Task: estimate the r2SCAN meta-GGA result for the C-O pair (interstitial C and interstitial O) in RuAl in Pm-3m (CsCl type structure, 108-site supercell, 4.21 Å apart, sharing no host neighbours, C beside 2 Al and 4 Ru, O beside 2 Al and 2 Ru).
Answer: change in relaxation volume upon pair formation 0.3 Å3, largest displacement among the host lattice atoms 0.43 Å, partial charge on carbon from Bader analysis -1.52 e, d_min(C-Al) 1.93 Å, partial charge on oxygen from Bader analysis -1.44 e and d_min(O-Al) 1.81 Å

Task: estimate the r2SCAN meta-GGA result for the H-O pair (interstitial H and interstitial O) in Nb in Im-3m (108-site supercell, 3.27 Å apart, sharing 1 host neighbour, H beside 4 Nb, O beside 6 Nb).
Answer: change in relaxation volume upon pair formation 0.2 Å3, largest displacement among the host lattice atoms 0.41 Å, partial charge on hydrogen from Bader analysis -0.67 e, d_min(H-Nb) 1.90 Å, partial charge on oxygen from Bader analysis -1.38 e and d_min(O-Nb) 2.04 Å